Formula  Case  Functional  Remark  E_HOMO (slab, before reaction, vs. vacuum) [eV]  pre-reaction lowest unoccupied energy level of the slab with respect to vacuum [eV]  E_HOMO of the reacted slab (E_vac = 0, any gas product removed) [eV]
bare α-quartz SiO2(0001), closed by siloxane bridges  etch step (*O)2SiF2 + HF(g) + H2O(g) → (*O)SiF3 + *OH + H2O(g) (HF breaking the Si-O back bond, with H2O as the proton's relay; once the site has reacted with 2 HF), 1.44 nm² cell  r2SCAN+rVV10  one edge is a state of the slab's back  -8.85  -2.51  -8.64